crystal & system & theory & remark & ΔE$_{v}$ relative to wurtzite (anion alignment) [eV] & ΔE$_{c}$ relative to wurtzite (anion-aligned) [eV] \\
\hline
Ca-Zr co-doped h-BN-like Al$_{0.75}$Sc$_{0.25}$N (2.08% Ca, 2.08% Zr of cation sites), constrained to be planar & fully relaxed, single Al$_{34}$Sc$_{12}$ZrCaN$_{48}$ SQS & HSE06 on r²SCAN+rVV10 geometries & not checked against measurements & 1.15 & -0.48 \\